Simulation summary

RPBE//r2SCAN+rVV10 predicts that the reaction BCl2* → BCl* + Cl* (decomposition of an adsorbed fragment; the group's Cl moves to a surface Si atom that is two bonds from its site, and its B atom bonds to a surface Ge atom that is two bonds from its site) at the two atoms of one dimer (Si-BCl2 and Si-Cl) on otherwise clean Si0.5Ge0.5(001)-2×1, strained to the lattice of Si (−2.0%) (2.36 nm² cell) (remark: r2SCAN+rVV10 missed its lab check on barriers; a state with two lone dangling bonds may have a lower, spin-polarized form; one random arrangement of the alloy) has an activation barrier (from the start of the path) of 0.75 eV and a reverse barrier of 0.41 eV.

HSE06-D3(BJ)//r2SCAN+rVV10 with a ωB97M-V cluster correction gives the etch step (*O)2SiF2 + HF(g) → (*O)SiF3 + *OH (HF breaking the Si-O back bond, with a neighbouring group of the surface as the proton's relay; once the site has reacted with 1 HF) on amorphous SiO₂ terminated with free OH groups at 1.4 per nm² (reacting Si: initial d(Si-F) = 1.58, 1.58 Å, d(Si-O) = 1.59, 1.60 Å, 1.60 Å bond broken, 1.45 nm² supercell) (remark: r2SCAN+rVV10 missed its lab check on barriers; one patch of a glass that a learned potential made; one site of one small amorphous model; other bonds change too; the surface is metastable, as it has a lower form) an activation barrier (from the adsorbed state) of 1.45 eV, a transition-state energy (relative to the separated reactants) of 1.05 eV and an overall barrier (largest rise from any state to a later one) of 1.45 eV.